{"formula": "a free-standing (001) film of 8 cation layers cut from tetragonal (P42/nmc) ZrO2", "case": "indexed on a 3.6 × 3.6 × 5.2 Å cell, bare", "xc": "PBEsol on r2SCAN+rVV10 geometries", "remark": "not checked against measurements", "E_surf (mean of both faces) [J m-2]": 1.35, "total energy relative to the bulk m-phase (P21/c) [meV per cation]": 351.8, "E(parent bulk) − E(monoclinic P21/c bulk) [meV per cation]": 78.7, "absolute vacuum-level difference between the two surfaces [eV]": 0.00}
{"formula": "vacuum-separated Hf0.5Zr0.5O2 (001) slab containing 6 cation layers and constructed from the monoclinic structure (space group P21/c)", "case": "Hf and Zr occupying alternate planes, +3% equibiaxial strain, adsorbate-free", "xc": "r2SCAN on r2SCAN+rVV10 geometries", "remark": "not checked against measurements", "E_surf (mean of both faces, relative to the equally strained crystal) [J m-2]": 1.68, "total energy minus that of the strain-free bulk P21/c structure [meV per cation]": 563.8, "parent-crystal energy at the film's strain, referenced to the bulk monoclinic P21/c phase at zero strain [meV per cation]": 70.8, "absolute vacuum-level difference between the two surfaces [eV]": 0.02}
{"formula": "t-HfO2 (110) slab in vacuum (P42/nmc, 6 cation layers)", "case": "ε_∥ = +3% (biaxial), both faces clean, symmetry constraints on, (hkl) in the 3.6 × 3.6 × 5.2 Å setting", "xc": "one-shot HSE06 on r2SCAN+rVV10 orbitals and geometries", "remark": "not checked against measurements; keeps its phase only while its symmetry is held", "E_surf (mean of both faces, relative to the equally strained crystal) [J m-2]": 2.08, "total energy minus that of the strain-free bulk P21/c structure [meV per cation]": 819.8}